First-principles data

[r²SCAN] oxygen vacancy with incorporated hydrogen near the interface between amorphous ZrO₂ and the amorphous Al₂O₃ beneath it, 0.6 Å from interface 1 on the amorphous ZrO₂ side (remark: one site in one model; the passivant doesn't stay bonded at the defect; its depth differs with its charge; this method missed its lab check): O-H bond distance, charge state +3 = 0.971 Å, harmonic ν(O-H) at charge state +3 = 3653 cm-1, anharmonic oxygen-hydrogen stretching wavenumber, charge +3 = 3474 cm-1, harmonic O–deuterium stretch wavenumber, q = +3 = 2659 cm-1, anharmonic O-D LVM wavenumber, q = +3 = 2564 cm-1
[r2SCAN+rVV10] an S vacancy with added NH near the interface of amorphous HfO2 on monolayer WS2, 1.5 Å into the monolayer WS2 from interface 1 (remark: one site in one model; the passivant doesn't stay bonded at the defect; this method missed its lab check): O-H bond distance, charge state 0 = 0.994 Å, harmonic ν(O-H) at charge state 0 = 3138 cm-1, harmonic O–deuterium stretch wavenumber, q = 0 = 2284 cm-1
[r²SCAN] Ga-site W with added H close to the a-SiO₂/a-InGaZnO₄ interface, 0.3 Å from interface 1 on the amorphous InGaZnO₄ side (remark: one site in one model; the passivant doesn't stay bonded at the defect; its depth differs with its charge; this method missed its lab check): O-H bond distance, charge state +4 = 0.983 Å, harmonic ν(O-H) at charge state +4 = 3335 cm-1, anharmonic oxygen-hydrogen stretching wavenumber, charge +4 = 3016 cm-1, harmonic O–deuterium stretch wavenumber, q = +4 = 2428 cm-1, anharmonic O-D LVM wavenumber, q = +4 = 2261 cm-1
[r2SCAN+rVV10] V_O–H pair near the amorphous Al₂O₃/1L MoS₂ heterointerface, 1.5 Å from interface 1 on the amorphous Al₂O₃ side (remark: one site in one model; the passivant doesn't stay bonded at the defect; its depth differs with its charge; this method missed its lab check): O-H bond distance, charge state +3 = 0.972 Å, harmonic ν(O-H) at charge state +3 = 3565 cm-1, anharmonic oxygen-hydrogen stretching wavenumber, charge +3 = 3313 cm-1, harmonic O–deuterium stretch wavenumber, q = +3 = 2595 cm-1, anharmonic O-D LVM wavenumber, q = +3 = 2462 cm-1